Simulation summary

compound; system; method; remark; bond length d(F-Al) [Å]; length of the F-Al bond to the adsorbed species [Å]
F-terminated amorphous Al₂O₃ (7.2 F nm⁻²); "surface F atom (bonded to Al, and to Al of the adsorbate; 0.4 Å above the adsorbate-free surface's top heavy atom) beside intact adsorbed AlEt3, coverage 0.90 per nm²"; r²SCAN+rVV10; "one small patch, and a learned potential made the glass; the surface is metastable, as it has a lower form; partly dissociated, with a bond stretched by over 18%; a bond of the surface opens"; 1.77; 1.82